Computed values

monoclinic molybdic anhydride (MoO3) [Pc, no. 7] by r2SCAN+rVV10 shifted to the HSE06 gap → index of refraction for 589 nm light polarized perpendicular to the bc-plane 2.36, RI at 589 nm (along c) 2.57, refractive index n_b at 589 nm 2.72; vs measured: MoO3 (Pnma): refractive index 2.3
orthorhombic cadmium zinc sulfide CdZnS2 [Pna21, no. 33] by r2SCAN → single-crystal elastic constant C11 101 GPa, single-crystal elastic constant C12 55.9 GPa, single-crystal elastic constant C13 44.8 GPa, single-crystal elastic constant C22 103 GPa, single-crystal elastic constant C23 47.3 GPa, single-crystal elastic constant C33 119 GPa